Simulation summary

compound; space group; system; functional; result
Co3Pt7; C2/m; -; AM05; "density of states within about 0.2 eV of the Fermi energy 1.239 states/eV per atom; spin polarization around the Fermi energy -39.61 %; maximum spin magnetic moment on a single atom 1.873 Bohr magnetons"
LaCuGa3; I4mm; uniaxial ε_[110] = +2%, ε_⊥ = 0; DFT-r2SCAN; "density of states within about 0.2 eV of the Fermi energy 0.322 states/eV per atom; E_strained − E_unstrained 3.312 meV per atom; stress along the uniaxial loading direction (positive for tension) 2.756 GPa"
Zr3Ir2Cu; P4/mmm; -; vdW-DF-cx; density of states within about 0.2 eV of the Fermi energy 0.706 states/eV per atom
AlAg; Pmma; -; DFT-HSE06; density of states within about 0.2 eV of the Fermi energy 0.165 states/eV per atom
Sc2PdZn; Fm-3m; -; DFT (LDA); "density of states within about 0.2 eV of the Fermi energy 0.634 states/eV per atom; Fermi-surface average of v_F 4.356 10⁵ m/s"
VNi3Se4; P-42m; (001) plane strained biaxially by -1%; DFT-HSE06; "density of states within about 0.2 eV of the Fermi energy 0.696 states/eV per atom; E_strained − E_unstrained 0.838 meV per atom; average in-plane normal stress (+ tensile, − compressive) -0.767 GPa"
Ba2IrC6; Fm-3m; -; DFT (LDA); density of states within about 0.2 eV of the Fermi energy 0.959 states/eV per atom
Mo4Co3Ni3; P3m1; -; DFT-PBEsol; "density of states within about 0.2 eV of the Fermi energy 1.088 states/eV per atom; spin polarization around the Fermi energy -32.65 %; maximum spin magnetic moment on a single atom 1.718 Bohr magnetons"